DFT results

Crystal & Theory & Remark & Ru vacancy formation energy [eV] & Ru self-interstitial atom formation energy [eV] \\
\hline
lattice diffusion of Ru in Ru & RPBE & the same calculation in r2SCAN missed its lab check & 2.72 & 8.13 \\